{"compound": "MoCl3 on β-Mo2N(001) with both Mo and N atoms in the terminating layer", "method": "rev-vdW-DF2", "remark": "some starts fell apart, so it may be short-lived", "zero-point energy change on adsorption [eV]": 0.03, "net Bader charge on the adsorbate [e]": -1.03, "work function change on adsorption (one adsorbate per 1.08 nm²) [eV]": 0.42, "highest harmonic wavenumber of the adsorbate [cm-1]": 326}
{"compound": "TiN(111), with a full layer of F in the places of the next N", "system": "surface N atom (bonded to 6 Ti; 2.3 Å below the surface's top heavy atom; one of 12 alike)", "method": "r2SCAN ΔSCF on r2SCAN+rVV10 geometries", "remark": "its lab check passed, but had no case like this; an idealized termination", "core-level N 1s binding energy (from the Fermi level, calibrated to one measured line) [eV]": 397.65, "core-level N 1s binding-energy shift (relative to the substrate's own line) [eV]": 0.43, "initial-state part of the N 1s shift (relative to the substrate's own line) [eV]": 0.31, "final-state (screening) part of the N 1s shift (relative to the substrate's own line) [eV]": 0.12}
{"compound": "Ni2Al3", "space_group": "P-3m1", "system": "interstitial Ni, in an open site, not as a dumbbell, lowest such form found", "method": "RPBE + dilute-defect thermodynamics", "remark": "not checked against measurements", "effective (Arrhenius) formation energy at 300 °C (stoichiometric crystal) [eV]": 0.52, "effective (Arrhenius) formation energy at 300 °C (0.2 at.% excess Al) [eV]": 0.83, "effective (Arrhenius) formation energy at 300 °C (0.2 at.% excess Ni) [eV]": 0.00}
{"compound": "Cr diffusion along the Σ9 (221)[1-10] symmetric tilt grain boundary in fcc Au", "method": "GGA-PBEsol", "remark": "the same calculation in r2SCAN missed its lab check; may depend on the cell's width", "activation energy in the easiest direction minus the bulk's [eV]": -0.43, "activation energy in the easiest direction minus the bulk's, plus the segregation energy [eV]": -0.43}
{"compound": "wurtzite AlN with Zn on 4.17% of the cation sites and O on 4.17% of the anion sites", "system": "stress-free, one quasi-random Al46Zn2N46O2 cell, single domain", "method": "r2SCAN+rVV10", "remark": "this method missed its lab check", "piezoelectric constant d33 [pm/V]": 5.1, "piezoelectric constant d31 [pm/V]": -2.1, "piezoelectric constant d15 [pm/V]": -2.7, "piezoelectric constant d33,f of a clamped film (along c) [pm/V]": 3.94}
{"compound": "Mo(110), with half a layer of O in threefold hollows (2×1)", "system": "C atom (bonded to H, 2 C and Ru; one of 4 alike) of intact adsorbed tricarbonyl(1,3-cyclohexadiene)ruthenium, coverage 0.89 per nm²", "method": "PBEsol ΔSCF on r2SCAN+rVV10 geometries", "remark": "not checked against measurements; at best metastable, as a reacted form is lower", "core-level C 1s binding-energy shift (relative to C bonded to H, 2 C and Ru in gaseous Ru(chd)(CO)3, 1.41, 1.43 and 2.19 Å from its heavy neighbours, after adding the adsorbate-free surface's work function) [eV]": -1.24}
{"compound": "underdense amorphous InGaZnO4 of density 4.75 g/cm³", "system": "Ga atom (bonded to 4 O; 3.00 Å from the defect) at interstitial H (charge -1; as a hydroxyl; nearest metals Zn at 2.4 Å, In at 2.7 Å, Ga at 3.0 Å, Zn at 3.4 Å and Zn at 4.0 Å)", "method": "LAK on r2SCAN geometries", "remark": "such values missed their lab check; a learned potential made the glass; metals trap two of the electrons, and in HSE06 such forms are almost never as stable as charge +1; includes a lasting rearrangement of the glass", "quadrupole coupling C_Q of ⁷¹Ga [MHz]": -22.9}
{"compound": "Ga2O3", "space_group": "No. 12", "system": "isostructural with β-Ga2O3, a > c > b, 104° between a and c, [10-1] tensile strain under uniaxial stress conditions", "method": "r²SCAN", "true tensile stress (at 1% tensile strain) [GPa]": 2.00, "true tensile stress (at 2.5% tensile strain) [GPa]": 5.10, "true tensile stress (at 5% tensile strain) [GPa]": 9.49, "true tensile stress (at 7.5% tensile strain) [GPa]": 13.4, "true tensile stress (at 8.8% tensile strain) [GPa]": 14.7}
{"compound": "the gas-phase reaction SnMe3(OMe) → SnHMe3 + HCHO", "method": "ωB97M(2)//PBE0-D3(BJ)", "remark": "not checked against measurements", "reaction enthalpy at 298 K [kJ/mol]": 116.4}
{"compound": "amorphous MoO3 with 4.1 OH/nm² (model of the native oxide on Mo)", "system": "reaction O-H* + Ru(tmm)(CO)3 → O-Ru(CO)3(tmm·H)* (Ru(tmm)(CO)3 = tricarbonyl(trimethylenemethane)ruthenium) at a full inhibitor layer of 3-hexyne (bound by hexyne + H* → C6H11*; 2.7 per nm²), less one molecule per cell,, simulation cell cross-section 1.46 nm²", "method": "HSE06-D3(BJ)//r2SCAN+rVV10", "remark": "not checked against measurements; a surface atom is drawn up, over an unknown barrier; one patch of a glass that a learned potential made", "reaction energy (from the separated reactants to the adsorbed products) [eV]": -0.43}
{"compound": "gaseous SnCl2(OMe)", "system": "name: dichloro(methoxo)tin", "method": "binary-encounter-Bethe (BEB) theory on Hartree-Fock orbitals with an ωB97M-V threshold", "remark": "not checked against measurements", "peak total electron-impact ionization cross section [Å²]": 13.5, "electron energy at the peak of the ionization cross section [eV]": 73}
{"compound": "single Rh adatom on the Rh(111) surface", "method": "transition-state theory on RPBE with PBEsol's prefactor", "remark": "the same calculation in r2SCAN+rVV10 missed its lab check on barriers; functionals disagree on its spin", "rate per path of hopping in the easiest direction (25 °C) [s⁻¹]": 1.6e+10, "rate per path of hopping in the easiest direction (100 °C) [s⁻¹]": 4.2e+10}
{"compound": "aqueous reaction in which the ClO⁻ anion oxidizes the silicon–germanium bond of the SiGe model cluster SiH2(GeH3)-GeH3", "system": "3 additional explicit water molecules, 1 M etchant, stepwise oxidation", "method": "ωB97M-V/SMD//B3LYP-D4", "remark": "this method missed its lab check; ωB97M-V's barriers for Ge and SiGe are far above those from measured etch rates", "Gibbs energy barrier at 25 °C (largest rise from the reactants or any minimum reached first) [kJ/mol]": 60.3, "log10 of the Eyring rate per bond in s⁻¹ (25 °C, 1 mol/L of etchant)": 2.2, "log10 of the second-order Eyring rate constant per bond in L mol⁻¹ s⁻¹ (25 °C, dilute limit)": 2.2}
{"compound": "MoClF5···Al(CH3)2F product complex formed by gas-phase ligand exchange between MoF6 and Al(CH3)2Cl", "system": "singlet state", "method": "ωB97X-D3(BJ)", "Mo-F distance (bond that the reaction breaks) [Å]": 2.11, "Mo-F Mayer bond order (bond that the reaction breaks)": 0.46, "Al-Cl distance (bond that the reaction breaks) [Å]": 3.53, "Al-Cl Mayer bond order (bond that the reaction breaks)": 0.00, "Mo-Cl distance (bond that the reaction forms) [Å]": 2.23, "Mo-Cl Mayer bond order (bond that the reaction forms)": 1.31}
{"compound": "gaseous MoF3Cl3", "system": "name: trichlorotrifluoromolybdenum", "method": "ωB97M-V//ωB97X-D3(BJ)", "Cl 3p share of the orbital emptied by vertical ionization [%]": 99, "root-mean-square radius of the orbital emptied by vertical ionization [Å]": 2.1}
{"compound": "bare NiSi(010), in the setting Pnma, whose b is the shortest axis", "system": "C atom (bonded to 2 O and C, and to Si of the surface) of intact adsorbed CF3COOH, coverage 0.89 per nm²", "method": "RPBE ΔSCF on r2SCAN+rVV10 geometries", "remark": "its lab check passed, but had no case like this; the thin slab distorts; the surface is metastable, as it has a lower form; at best metastable, as a reacted form is lower", "core-level C 1s binding energy (from the Fermi level, calibrated to one measured line) [eV]": 287.19}